{"formula": "Cs4MgBi2", "sg": "I4/mcm", "case": "(110) surface", "xc": "r²SCAN", "workfunction [eV]": 1.68}